Calculated properties

1. La3SnN (Imm2, No. 44): DFT-PBEsol mass density 6.666 g cm⁻³, nearest-neighbor distance averaged over all atoms 2.574 Å, cell parameter a 4.514 Å, b 5.045 Å, cell parameter along the c axis 12.02 Å, average N-site bond length (5 nearest neighbors) 2.445 Å
2. MgZn2O3 (P3m1, No. 156): DFT-PBEsol (remark: without LO-TO splitting) ω_max(Γ) 582 cm-1
3. Pb2VO4 (I4/mmm, No. 139), on the lattice of Ba2VO4: DFT (r2SCAN) magnetization M 0.14 μB per atom
4. CsRbSn2F6 (Amm2, No. 38): DFT-PBEsol isotropic aggregate V_S 1.208 km/s, Debye temperature from elastic constants 142.7 K